First-principles data

Crystal  Case  Method  Result
zircon (ZrSiO₄)  Ru dopant on a Si site (Ru_Si)  DD-RSH-CAM  nearest-neighbour distance d_NN of Ru (neighbour: O), charge +3 1.68 angstrom; off-centre displacement of the Ru atom at charge +3 0.38 angstrom; nearest-neighbour distance d_NN of Ru (neighbour: O), charge +2 1.71 angstrom; off-centre displacement of the Ru atom at charge +2 0.21 angstrom; nearest-neighbour distance d_NN of Ru (neighbour: O), charge +1 1.78 angstrom; off-centre displacement of the Ru atom at charge +1 0.00 angstrom
normal spinel MgAl₂O₄  Ru dopant on an Al site (Ru_Al)  DFT-HSE06  nearest-neighbour distance d_NN of Ru (neighbour: O), charge +2 1.93 angstrom; off-centre displacement of the Ru atom at charge +2 0.00 angstrom; nearest-neighbour distance d_NN of Ru (neighbour: O), charge +1 1.95 angstrom; off-centre displacement of the Ru atom at charge +1 0.01 angstrom; nearest-neighbour distance d_NN of Ru (neighbour: O), charge 0 2.03 angstrom; off-centre displacement of the Ru atom at charge 0 0.01 angstrom